Computed values

- InTi2Hf3(010) surface (Cmmm), 6.6 Å film: r2SCAN+SOC work function 3.88 eV
- In2ZrHfN4 (Imma): r2SCAN+SOC (remark: doubtful: it includes the strain energy of another functional's geometry) formation energy -0.84 eV/atom
- Ga3PAs2 (C2): LDA computed smallest direct gap 0.747 eV
- PtCo4Rh2(11-20) surface (R3m), 3.9 Å film: PBEsol mean distance to the nearest neighbour 2.372 Å, distance between the film's outermost nuclei 2.740 Å, shortest distance between two atoms 2.204 Å
- Pd6MnHf (P4/mmm): r2SCAN lattice constant a 3.951 Å, lattice constant c 7.878 Å
- InTi4MgC2 (P-6m2), substitutional Au impurity at the Mg site (AuMg), 1 in 4: r2SCAN density of states within about 0.4 eV of the Fermi level 0.553 states/eV per atom
- CuNi3(11-20) surface (R-3m), 3.7 Å film: r2SCAN density of states within about 0.2 eV of the Fermi level 0.819 states/eV per atom, spin polarisation near the Fermi level -64.33 %, largest spin moment on one atom 0.873 μB
- PbCa4GeO8 (Cmmm): PBEsol (remark: doubtful: it relaxed to a cell whose proportions differ from the given one's by over 8%) formation energy -2.27 eV/atom
- PtNiAgAl3 (P3m1): PBEsol shear modulus (Hill average) 45.61 GPa, Young's modulus (Hill average) 123.6 GPa, elastic constant C11 176.9 GPa, elastic constant C12 121.2 GPa, elastic constant C13 106.5 GPa, elastic constant C33 266.7 GPa
- Mg2Cd2ZnS5 (Cm), (010) surface, 8.0 Å film: HSE06 surface energy 0.48 J/m2
- Bi2GaIn (I-42d): PBEsol formation energy 0.06 eV/atom
- IrRu7Si8 (Fmmm), neutral Ir-on-Si antisite (IrSi) (next to 8 Ru), 32-atom cell, from the pure elements: HSE06 (remark: doubtful: it includes the strain energy of another functional's geometry) formation energy 2.95 eV